Simulation summary

compound & space group & system & theory & remark & surface energy σ [J m⁻²] \\
\hline
Ag2Ba & No. 191 & (11-20) surface, 12.0 Å thick & optB88-vdW & doubtful: it includes the strain energy of another functional's geometry & 0.73 \\
RuSrSi3 & No. 107 & (100) surface, 8.4 Å thick & HSEsol & doubtful: it includes the strain energy of another functional's geometry & 1.18 \\
Zn4Ag & No. 12 & (001) surface, 11.6 Å thick & DFT-LDA & doubtful: it includes the strain energy of another functional's geometry & 1.74 \\
nickel bismuthide & No. 63 & (100) surface, 5.5 Å thick & DFT-LDA & doubtful: it includes the strain energy of another functional's geometry & 0.99 \\
Sn2AlTi5 & No. 140 & (101) surface, 11.5 Å thick & hybrid DFT (HSE06) & doubtful: it includes the strain energy of another functional's geometry & 1.78 \\
BiCuBaSe3 & No. 11 & (010) surface, 10.4 Å thick & AM05 & doubtful: it includes the strain energy of another functional's geometry & 0.56 \\
ZrRb2Cl4Br2 & No. 87 & (101) surface, 17.9 Å thick & PET-MAD-S 1.6+D3(BJ) (machine-learned potential) & - & 0.15 \\
CuSc2S & No. 63 & (110) surface, 10.5 Å thick & MS-B86bl & doubtful: it includes the strain energy of another functional's geometry & 1.37 \\
AgNbHf & No. 129 & (100) surface, 8.5 Å thick & hybrid DFT (HSE06) & doubtful: it includes the strain energy of another functional's geometry & 1.95 \\
LaPt & Fm-3m & (110) surface, 8.4 Å film & vdW-DF-cx & doubtful: it includes the strain energy of another functional's geometry & 1.24 \\
Sc4Y & No. 139 & (110) surface, 7.0 Å thick & HISS & doubtful: it includes the strain energy of another functional's geometry & 1.10 \\
BiPdYb & No. 216 & (110) surface, 9.4 Å thick & DFT (PBEsol) & - & 0.95 \\
GdCu2In & Fm-3m & (110) surface, 7.0 Å film & DFT (PBEsol) & - & 1.31 \\
Ir3Ru & No. 221 & (111) surface, 6.6 Å thick & r2SCAN+SOC & - & 2.53 \\
CsCl-type ZnSc & - & (110) surface, 11.7 Å thick & DFT-LDA & - & 1.55 \\
Co5Fe2Ge & No. 55 & (100) surface, 9.7 Å thick & MACE-MPA-0 (machine-learned potential) & - & 2.21 \\
Zn2Ag2Ca & No. 139 & (100) surface, 8.3 Å thick & vdW-DF3-opt1 & doubtful: it includes the strain energy of another functional's geometry & 0.98 \\
CdMg2N2 & No. 139 & (110) surface, 4.4 Å thick & hybrid DFT (HSE06) & doubtful: it includes the strain energy of another functional's geometry & 0.58 \\
YbB6 & Pm-3m & (110) surface, 14.5 Å film & PET-OMat-S (machine-learned potential) & - & 2.33 \\
Zn5Sc4Sr & No. 123 & (101) surface, 10.0 Å thick & hybrid DFT (HSE06) & doubtful: it includes the strain energy of another functional's geometry & 1.31 \\
Zr3Sc2C4 & No. 12 & (110) surface, 12.5 Å thick & DFT (PBEsol) & - & 2.98 \\
Sc2MgSe & No. 166 & (11-20) surface, 7.2 Å thick & DFT (r2SCAN) & - & 0.98 \\
V7Ge & No. 139 & (100) surface, 6.3 Å thick & hybrid DFT (HSE06) & doubtful: it includes the strain energy of another functional's geometry & 2.71 \\
MoTa2 & No. 12 & (100) surface, 8.0 Å thick & HSEsol & doubtful: it includes the strain energy of another functional's geometry & 3.45 \\
Ti2Si & P-62m & (10-10) surface, 5.9 Å film & DFT (PBEsol) & - & 2.60 \\
GaNiTa & No. 187 & (11-20) surface, 6.2 Å thick & DFT (r2SCAN) & - & 2.33 \\
Rb4OBr2 & I4/mmm & (100) surface, 13.5 Å film & DFT (PBEsol) & - & 0.15 \\
AlCu2Sc & No. 225 & (110) surface, 4.3 Å thick & LDA (VWN) & doubtful: it includes the strain energy of another functional's geometry & 1.69 \\
SrSbO2Cl & No. 11 & (010) surface, 12.5 Å thick & hybrid DFT (HSE06) & - & 0.39 \\
chalcopyrite lithium aluminum telluride & - & (110) surface, 11.2 Å thick & LAK & doubtful: it includes the strain energy of another functional's geometry & 0.42 \\
Ta4W5 & P-3m1 & (10-10) surface, 15.7 Å film & r2SCAN+SOC & doubtful: it includes the strain energy of another functional's geometry & 3.56 \\
ZrGe2O6 & No. 162 & (10-10) surface, 12.7 Å thick & HSEsol & doubtful: it includes the strain energy of another functional's geometry & 1.77 \\